Simulation summary

At the r2SCAN+rVV10//rev-vdW-DF2 level, the reaction Al(dmap)(CH3)2* → Al(CH3)2* + dmap* on Ni(111) (dmap: 1-dimethylamino-2-propoxide) (remark: the same calculation in rev-vdW-DF2 missed its lab check; only an estimate, as no saddle converged; further bonds break past the saddle) shows a transition-state level on the energy profile, with the gas-phase reactant as zero of -0.46 eV.
At the HISS level, the Cl dopant at the O site of amorphous Ga-Zn-O with cation ratio Ga:Zn = 2:1 (O position with first-shell Ga at 1.82, 1.84 Å and Zn at 1.95 Å in the undefected host, EF at the CB minimum, (1/2)Cl2 and (1/2)O2 as energy references) (remark: a learned potential made the glass; not checked against measurements; one site in one model) shows an E_f (q = +1) of 2.94 eV.
At the DFT (r2SCAN) level, Mn on C's site in C (space group Fd-3m) (net spin 1 μB at charge 0 and 0 μB at charge -1) (remark: such energies were too low in their lab check) shows an Eem for electron capture at q = 0 (vertical, if radiative) of 1.76 eV, a vertical photoionization energy for electron emission from charge state -1 of 1.83 eV, an Eem for hole capture at q = -1 (vertical, if radiative) of 2.53 eV and a vertical photoionization energy for hole emission from charge state 0 of 2.60 eV.
At the HSE06 on r2SCAN+rVV10 geometries level, monoclinic HfO2, space group P21/c, doped with yttrium (6.25% of cation sites) and containing 1.56% compensating oxygen vacancies (on a (111) polar-phase template at +1% epitaxial strain, in its own energetically favored orientation, one Hf30Y2O63 quasirandom configuration) (remark: not checked against measurements) shows a highest occupied electronic level measured from that of the polar Pca2_1 film, with energies lined up at the anions of -0.18 eV and a CBM relative to the polar Pca21 film's CBM, anion-aligned of -0.14 eV.
According to DFT (r2SCAN), InAlP2 (P-4m2) with a substitutional Zn concentration of 3.4×10²⁰/cm³ (3.12% of In lattice sites) (long-range-ordered alloy, regularly spaced neutral dopants, constrained to the pristine r2SCAN cell, no SO coupling) (remark: not checked against measurements) has a Fermi energy below the valence band edge for jellium doping of the pure host to the same hole density of 0.151 eV.
According to DFT (r2SCAN), Ta migration by the vacancy mechanism in RuTi (space group Pm-3m) (starting from Ta on Ru's site and a vacancy of Ru, whose lowest pair has Ta moved to Ti's site) has a Bader charge on Ta in the most stable configuration of 0.93 e, a magnetic moment of Ta in the lowest-energy state of 0.12 μB, a defect relaxation volume in the ground state of 2.9 Å³, a closest Ta-Ru contact in the lowest-energy structure of 2.64 Å and a closest Ta-Ti contact in the lowest-energy structure of 2.77 Å.
At the LAK on r2SCAN geometries level, an In atom (bonded to 5 O; 3.77 Å from the defect) at interstitial H (charge +1; as a hydroxyl; nearest metals In at 2.6 Å, Ga at 2.7 Å, In at 2.7 Å, In at 3.3 Å and In at 3.4 Å) in amorphous oxide with a metal composition of In:Ga:Zn = 10:1:1 (remark: such values missed their lab check, which had only other elements; a learned potential made the glass; includes a lasting rearrangement of the glass) shows a ¹¹⁵In NQCC (C_Q) of 213 MHz.
According to hybrid DFT (HSE06), Ca on Ga's site next to Zn on Ga's site in β-Ga2O3 (space group C2/m) (charge -1, spin 1/2, on the Ga site with 4 O at a mean 1.84 Å and the Ga site with 6 O at a mean 2.00 Å, about C1 symmetry, nucleus: Ca with 6 O at 2.18 to 2.32 Å, part of the defect, 2.24 Å from the atom with the most spin) (remark: the isotropic part lacks core polarization) has a smallest principal ⁴³Ca hyperfine interaction constant by absolute value of 2.62 MHz, a principal ⁴³Ca hyperfine coupling of middle magnitude of 3.12 MHz and a ⁴³Ca hyperfine tensor eigenvalue of largest absolute value of 3.21 MHz.
At the ωB97M-V/C-PCM//B3LYP-D4 level, the aqueous cleavage of the Si-N bond of SiF3-NHSi(NH2)3 (a cluster model of silicon nitride) by acid hydrolysis with H3O⁺ (3 further explicit waters, etchant at 1 mol/L, associative path) (remark: this method missed its lab check) shows a G(reactant complex) − G(separated reactants) at 25 °C of -11.1 kJ mol⁻¹, a Gibbs free energy of the first transition state (Si-O bond formation) relative to the separated reactants at 25 °C of -0.7 kJ mol⁻¹, a Gibbs energy change from the separated reactants to the first intermediate (adduct) at 25 °C of -23.7 kJ mol⁻¹, a Gibbs free energy of the second intermediate (adduct) relative to the separated reactants at 25 °C of -44.7 kJ mol⁻¹, a ΔG‡ for H transfer via TS3 measured from the separated reactants at 25 °C of -5.9 kJ mol⁻¹ and an Int3 adduct free energy vs. free reactants (25 °C) of -34.9 kJ mol⁻¹.
According to binary-encounter-Bethe (BEB) theory on G0W0 levels//ωB97X-D3(BJ), gaseous dmap (name: 1-dimethylamino-2-propoxyl radical) (remark: not checked against measurements) has a total EI cross section (10 eV) of 0.234 Å², a total EI cross section (12 eV) of 0.738 Å², a total EI cross section (15 eV) of 2.15 Å², a total EI cross section (20 eV) of 6.03 Å², a total EI cross section (30 eV) of 12.0 Å² and a total EI cross section (50 eV) of 17.2 Å².
According to DFT (r2SCAN), Sc on Hf's site next to interstitial H in HfZrO4 (space group Pc) (polar orthorhombic phase, Hf and Zr in alternate (001) planes, charge 0, atom: O with 1 H at 0.97 Å, 1 Sc at 2.17 Å, 1 Hf at 2.24 Å and 1 Zr at 2.31 Å, 1.0 Å from the defect) has a net Bader charge on O in the ground state of -1.35 e and an O Bader charge variation ΔQ with respect to the perfect lattice of -0.03 e.
At the r2SCAN+rVV10 level, the reaction Si-O + H2 → Si-H + H-O of one molecule with one Si-O bond in Zn2SiO4 glass (at one 1.65 Å bond picked for a low product, with the attacked Si bonded to 4 O, and the leaving O to 1 Si and 2 Zn at angles of 91° and 111° to the bond, with the molecule beside it, before it reacts) (remark: a learned potential made the glass) shows a distance of the departing oxygen atom from the attacked silicon atom of 1.65 Å, an interatomic distance from the attacked Si center to the attacking H of the reacting molecule of 2.88 Å, a distance between the molecule's attacking and transferred hydrogen atoms of 0.75 Å and a distance d(O–H) between the leaving and transferred atoms of 2.45 Å.
According to ωB97M-V/SMD//B3LYP-D4, the fourth transition state in the aqueous cleavage of the Si-N bond of Si(CH3)(NH2)2-NHSiH3 (a cluster model of SiCN) by F⁻ with NH4⁺ (3 further explicit waters, etchant at 1 mol/L, its parts already together, associative path; at this point: Si-N breaks) has a Si-N WBO (bond to leaving group) of 0.18, a net atomic charge of the silicon centre from intrinsic atomic orbitals of 1.75 e and a leaving-nitrogen IAO charge of -0.98 e.
According to LAK on r2SCAN geometries, an In atom (bonded to 6 O; to 7 O without the defect; 2.41 Å from the defect) at an O vacancy holding two H (charge +2; as one H on metal and a hydroxyl; the missing O was bonded to 1 In and 2 Ga; nearest metals Ga at 2.0 Å, Ga at 2.1 Å, In at 2.4 Å, In at 3.0 Å and Ga at 3.7 Å) in amorphous In-Ga mixed oxide with a molar In-to-Ga ratio of 2:1 (remark: such values missed their lab check, which had only other elements; a learned potential made the glass) has a ¹¹⁵In NQCC (C_Q) of -109 MHz.
According to ωB97X-D3(BJ), the transition state for the gas-phase protolysis reaction SiHCl(CH3)2 + H2 → SiH2ClCH3 + CH4 (singlet-state reaction) has a breaking silicon–carbon bond distance of 2.16 Å, a Mayer bond order for the Si-C bond being cleaved of 0.59, a scissile H–H bond length of 1.19 Å, a breaking-bond H-H bond order (Mayer) of 0.29, a length of the forming Si–H bond of 1.68 Å and a Mayer's bond order for the nascent silicon-hydrogen bond of 0.55.
At the rev-vdW-DF2 level, the splitting of surface-bound SiF4 into adsorbed SiF3 and one fluorine adatom on the silicon-terminated (10-12) face of NbSi2 precovered with 5.2 chlorine atoms per square nanometer (periodic surface cell of 1.53 square nanometres) (remark: this method missed its lab check on clean surfaces' barriers) shows an intrinsic activation energy of the surface step, from the adsorbed reactant of 1.14 eV, a reverse activation barrier from the separately adsorbed products of 1.40 eV, a transition-state level on the energy profile, with the gas-phase reactant as zero of 0.90 eV and a transition-state energy relative to that on the clean surface, both referenced to the gas phase of 0.48 eV.
According to rev-vdW-DF2, the reaction Ni(CO)4* → Ni(CO)3* + CO* on Ni/Si-terminated NiSi(111) precovered with 4.3 I per nm² (periodic surface cell of 1.16 square nanometres) has a Ni-C bond length in the transition state (breaking bond) of 2.70 Å, a transition-state imaginary-mode wavenumber with immobile slab atoms, sign dropped of 30 cm⁻¹, a net adsorbate charge at the transition state from Bader analysis of -2.16 e and a zero-point energy correction to the forward activation energy of -0.01 eV.
According to RPBE on r2SCAN geometries, vacancy-mediated chromium diffusion in cubic gold (Au) (space group Fm-3m) (on the Au sublattice, in a pair with one Au vacancy) (remark: the same calculation in r2SCAN missed its lab check on differences between solutes) has an activation energy of diffusion with equilibrium vacancies of 1.09 eV and an Ea for diffusion at constant cv of 0.80 eV.
According to r2SCAN molecular dynamics, a lattice Si atom given an initial recoil energy in silica (SiO2) (α-quartz phase, one run, 35.7 eV primary knock-on atom with 4 bonds to O, 180 atoms, T = 0 K, initial velocity along [-0.06 -0.94 1 0.29] at 48° to one of its bond vectors, aimed 1.2 Å off the O atom 1.1 Å ahead) has a kinetic energy of the primary knock-on atom at 37.63 fs of 5.96 eV, a kinetic energy of the primary knock-on atom at 55.69 fs of 1.75 eV, a kinetic energy of the primary knock-on atom at 81.59 fs of 0.91 eV, a kinetic energy of the primary knock-on atom at 122.85 fs of 0.06 eV, a kinetic energy of the primary knock-on atom at 186.17 fs of 0.47 eV and a kinetic energy of the primary knock-on atom at 275.55 fs of 0.35 eV.
At the r2SCAN+rVV10 level, a surface W atom (bonded to 10 W, and to Al of the adsorbate; level with the adsorbate-free surface's top heavy atom) beside intact adsorbed AlMe2(OiPr) on uncovered (110) face of tungsten (surface coverage 0.88 nm⁻²) (remark: at best metastable, as a reacted form is lower) shows a minimum bond distance r_min(W–W) of 2.66 Å, a length of the longest tungsten–tungsten bond of 3.18 Å and a bond length between surface W and adsorbate Al of 2.77 Å.
According to DFT (r2SCAN), an O atom (bonded to 2 Ga and 1 Zn; 2.99 Å from the defect) at an O vacancy (charge +2; the missing O was bonded to 2 Ga and 1 Zn; nearest metals Zn at 2.3 Å, Ga at 2.9 Å, Ga at 2.9 Å, Zn at 3.0 Å and Zn at 3.2 Å) in amorphous Ga-Zn mixed oxide with a molar Ga-to-Zn ratio of 1:5 (remark: such values missed their lab check; a learned potential made the glass; includes a lasting rearrangement of the glass) has a nuclear quadrupole coupling constant C_Q of ¹⁷O of 4.96 MHz and an EFG asymmetry parameter η of 0.62.
According to rev-vdW-DF2, Ag in place of one Si atom 3.4 Å below the Si/Ti-terminated TiSi(210) surface (axes b < c < a) (remark: this method missed its lab check on pure metals) has a formation energy of substitutional Ag on the Si site (referenced to the elemental solids) of 2.55 eV and a segregation energy E_seg with respect to the same type of site at a depth of 5.0 Å (negative if this site is favoured) of 0.11 eV.
According to DFT (r2SCAN), an extra C atom in amorphous Ru37Ta37N26 (mean over cells, without zero-point energy) (remark: not checked against measurements; a cell of the glass isn't fully settled; a learned potential made the glass) has an E_sol per atom at the most stable site, diamond reference of -0.38 eV.
According to DD-PBE0 on HSE06 geometries, Fe on Y's site in cubic Y2O3 (space group Ia-3) (charge -2, spin 3/2, on the Y site with 6 O at a mean 2.28 Å, about C1 symmetry, nucleus: Fe with 3 O at 1.96 to 2.14 Å, part of the defect and with the most spin) (remark: transition-metal guests' couplings missed their lab check; the orbital term is left out, and may be large) has an isotropic ⁵⁷Fe hyperfine coupling constant A_iso of -37.1 MHz and an anisotropic ⁵⁷Fe hyperfine coupling constant b (A∥ = a + 2b) of 6.68 MHz.